Computed values

Calculations on SrAgScSe₂S in No. 63 with r2SCAN meta-GGA yield a square root of the per-axis mean-square displacement (MSD) of Ag at 0 K of 0.046 Å, a square root of the per-axis mean-square displacement (MSD) of Sr at 0 K of 0.047 Å, a square root of the per-axis mean-square displacement (MSD) of Sc at 0 K of 0.053 Å, a square root of the per-axis mean-square displacement (MSD) of Se at 0 K of 0.044 Å and a square root of the per-axis mean-square displacement (MSD) of S at 0 K of 0.054 Å.

Calculations on Na₂Pr₄O₂Cl₉ in No. 11 with r2SCAN meta-GGA yield a square root of the per-axis mean-square displacement (MSD) of Na at 0 K of 0.079 Å, a square root of the per-axis mean-square displacement (MSD) of Pr at 0 K of 0.037 Å, a square root of the per-axis mean-square displacement (MSD) of O at 0 K of 0.056 Å and a square root of the per-axis mean-square displacement (MSD) of Cl at 0 K of 0.063 Å.

With r2SCAN meta-GGA, we obtain for La₆MnGe₂S₁₄ in No. 143 a square root of the per-axis mean-square displacement (MSD) of La at 0 K of 0.037 Å, a square root of the per-axis mean-square displacement (MSD) of Mn at 0 K of 0.051 Å, a square root of the per-axis mean-square displacement (MSD) of Ge at 0 K of 0.040 Å and a square root of the per-axis mean-square displacement (MSD) of S at 0 K of 0.053 Å.

With r²SCAN+rVV10, we obtain for BaSrMgAs₂ in No. 36 a square root of the per-axis mean-square displacement (MSD) of Ba at 0 K of 0.042 Å, a square root of the per-axis mean-square displacement (MSD) of Sr at 0 K of 0.044 Å, a square root of the per-axis mean-square displacement (MSD) of Mg at 0 K of 0.059 Å and a square root of the per-axis mean-square displacement (MSD) of As at 0 K of 0.044 Å.

Calculations on Hf₃BN₂ in No. 71 with r2SCAN meta-GGA yield a square root of the per-axis mean-square displacement (MSD) of Hf at 0 K of 0.027 Å, a square root of the per-axis mean-square displacement (MSD) of B at 0 K of 0.051 Å and a square root of the per-axis mean-square displacement (MSD) of N at 0 K of 0.051 Å.

With r2SCAN meta-GGA, we obtain for Ca₂ZrSi₄O₁₂ in No. 11 a square root of the per-axis mean-square displacement (MSD) of Ca at 0 K of 0.051 Å, a square root of the per-axis mean-square displacement (MSD) of Zr at 0 K of 0.034 Å, a square root of the per-axis mean-square displacement (MSD) of Si at 0 K of 0.041 Å and a square root of the per-axis mean-square displacement (MSD) of O at 0 K of 0.061 Å.

Calculations on Sc₃SbTe₃ in No. 214 with r²SCAN+rVV10 yield a square root of the per-axis mean-square displacement (MSD) of Sc at 0 K of 0.049 Å, a square root of the per-axis mean-square displacement (MSD) of Sb at 0 K of 0.037 Å and a square root of the per-axis mean-square displacement (MSD) of Te at 0 K of 0.039 Å.

With r2SCAN meta-GGA, we obtain for Cu2NiSiS4 in Fmm2 a square root of the per-axis mean-square displacement (MSD) of Cu at 0 K of 0.051 Å, a square root of the per-axis mean-square displacement (MSD) of Ni at 0 K of 0.047 Å, a square root of the per-axis mean-square displacement (MSD) of Si at 0 K of 0.048 Å and a square root of the per-axis mean-square displacement (MSD) of S at 0 K of 0.049 Å.